Compound & System & Method & Bond length C-H [Å] & Bond length C-Al [Å] & Height above the adsorbate-free surface's top heavy atom [Å] \\
\hline
α-cristobalite SiO$_2$ (101) with silanol number α$_{OH}$ = 4.9 nm⁻² (single silanols) & C atom (bonded to 3 H and Al) of intact adsorbed AlMe, coverage 0.61 per nm² & r²SCAN+rVV10 & 1.10 & 2.00 & 2.2 \\